DFT results

- orthorhombic platinum monosilicide, Ge-on-Si substitution, 12.5% Ge doping: PBE density of electronic states g(E) within roughly 0.4 eV on either side of the Fermi level 0.259 states/eV per atom
- BiHg₂Li (space group Fm-3m), neutral vacant Li site, supercell of 32 atoms: PBE+D3 density of electronic states g(E) within roughly 0.4 eV on either side of the Fermi level 0.326 states/eV per atom
- Nb₂SrBaO₆ (space group I4/mmm), N-on-O substitution, 1 out of 18: PBE density of electronic states g(E) within roughly 0.4 eV on either side of the Fermi level 0.235 states/eV per atom
- Ni₂Pd₄Ge₃ (space group Amm2), Li-on-Pd substitution (site 3 of 3), 12.5% Li doping: PBEsol density of electronic states g(E) within roughly 0.4 eV on either side of the Fermi level 0.231 states/eV per atom
- Al₄CuW (space group Cmme), Ni-on-Cu substitution, 1 out of 6: PBE density of electronic states g(E) within roughly 0.4 eV on either side of the Fermi level 0.417 states/eV per atom
- MoNbSSe₃ (space group P3m1), neutral vacant Nb site, supercell of 24 atoms: PBE+D3(BJ) (remark: doubtful: the average over energy may be far from the value at the Fermi level itself, and can even change the other way) density of electronic states g(E) within roughly 0.4 eV on either side of the Fermi level 0.313 states/eV per atom
- Nb₃TaAs₂P₂ (space group Pmm2), Si-on-As substitution (next to 4 Nb and 2 Ta), 25% Si doping: PBE (remark: doubtful) density of electronic states g(E) within roughly 0.4 eV on either side of the Fermi level 0.363 states/eV per atom
- GaBNSb (space group R3m), neutral Sb-on-B antisite, 28-atom cell: LDA density of electronic states g(E) within roughly 0.4 eV on either side of the Fermi level 0.198 states/eV per atom
- HfZr2N3 (space group P-3m1): PBE density of electronic states g(E) within roughly 0.4 eV on either side of the Fermi level 0.317 states/eV per atom
- ReVMo₂S₈ (space group Pmm2), neutral vacant Mo site (site 2 of 2), supercell of 24 atoms: rev-vdW-DF2 (remark: doubtful) density of electronic states g(E) within roughly 0.4 eV on either side of the Fermi level 0.440 states/eV per atom
- Ti₄CN (space group F222): PBEsol density of electronic states g(E) within roughly 0.4 eV on either side of the Fermi level 0.584 states/eV per atom, mixing enthalpy with respect to I41/amd Ti₂N and I41/amd Ti₂C -8.087 meV/atom
- TaZrC₂ (space group R-3m), neutral vacant C site, supercell of 28 atoms: PBE density of electronic states g(E) within roughly 0.4 eV on either side of the Fermi level 0.259 states/eV per atom
- NbSSe, Bi-on-Nb substitution in a sheet, 25% Bi doping: r2SCAN density of electronic states g(E) within roughly 0.4 eV on either side of the Fermi level 0.297 states/eV per atom
- TiZr₃HfN₅ (space group R3m), neutral vacant N site (site 1 of 5), supercell of 40 atoms: r2SCAN+SOC density of electronic states g(E) within roughly 0.4 eV on either side of the Fermi level 0.323 states/eV per atom
- Hf₃Si₂ (space group P4/mbm), Ti-on-Hf substitution (6-fold site), 1 out of 18: PBEsol density of electronic states g(E) within roughly 0.4 eV on either side of the Fermi level 0.661 states/eV per atom
- TaVNbTiO₈ (space group Pm): SCAN density of electronic states g(E) within roughly 0.4 eV on either side of the Fermi level 0.252 states/eV per atom, near-EF spin polarization 73.72 %, largest atomic spin magnetic moment 2.127 μB
- TiHfSi₄ (space group Amm2): LDA density of electronic states g(E) within roughly 0.4 eV on either side of the Fermi level 0.283 states/eV per atom
- AlCuNi (space group P3m1), neutral N interstitial, supercell of 27 atoms: PBEsol density of electronic states g(E) within roughly 0.4 eV on either side of the Fermi level 0.570 states/eV per atom
- Ru₂NbTi (space group Fm-3m): PW91 density of electronic states g(E) within roughly 0.4 eV on either side of the Fermi level 0.890 states/eV per atom
- B1 tantalum(IV) carbide, neutral vacant C site, supercell of 32 atoms: PW91 density of electronic states g(E) within roughly 0.4 eV on either side of the Fermi level 0.334 states/eV per atom
- Ga₂Pt (space group I4/mmm), Pb-on-Ga substitution, biaxial ε∥ = -0.8% on (001), doping level 1/16: r2SCAN density of electronic states g(E) within roughly 0.4 eV on either side of the Fermi level 0.383 states/eV per atom
- WNbS₄ (space group P-6m2): PBE+rVV10L density of electronic states g(E) within roughly 0.4 eV on either side of the Fermi level 0.362 states/eV per atom
- Al₃Lu (space group P6₃/mmc), Pb-on-Al substitution, 1 out of 18: rev-vdW-DF2 density of electronic states g(E) within roughly 0.4 eV on either side of the Fermi level 0.333 states/eV per atom
- ZrSnS2Se2 (space group Pm), neutral S-on-Se antisite (next to 2 Sn and 1 Zr), 24-atom cell: PBE+D3(BJ) (remark: doubtful) density of electronic states g(E) within roughly 0.4 eV on either side of the Fermi level 0.171 states/eV per atom
- TiAl3-type Ga₃Nb: PBEsol density of electronic states g(E) within roughly 0.4 eV on either side of the Fermi level 0.196 states/eV per atom
- Bi₂GaIn (space group P-4m2), Sn-on-Ga substitution, 25% Sn doping: PBE density of electronic states g(E) within roughly 0.4 eV on either side of the Fermi level 0.315 states/eV per atom
- Pt₂HfSe₆ (space group P-3m1), neutral O interstitial, supercell of 36 atoms: PBE density of electronic states g(E) within roughly 0.4 eV on either side of the Fermi level 0.150 states/eV per atom
- W₅Ge₄Si₆ (space group P1): PBE density of electronic states g(E) within roughly 0.4 eV on either side of the Fermi level 0.182 states/eV per atom
- Ti₂TaSe₆, isolated sheet: r2SCAN+SOC density of electronic states g(E) within roughly 0.4 eV on either side of the Fermi level 0.451 states/eV per atom
- A15 AuNb₃, Pt-on-Au substitution, 1 out of 8: r2SCAN density of electronic states g(E) within roughly 0.4 eV on either side of the Fermi level 1.089 states/eV per atom
- PbSn₂Si (space group Pmm2): PBE+D3(BJ) density of electronic states g(E) within roughly 0.4 eV on either side of the Fermi level 0.136 states/eV per atom
- MoTiCN (space group P3m1), vanadium-on-Mo substitution, 1 out of 9: r2SCAN (remark: doubtful: the cells may differ in a second way, such as a distortion that only some of them made, so their differences needn't come from the stated change) density of electronic states g(E) within roughly 0.4 eV on either side of the Fermi level 0.580 states/eV per atom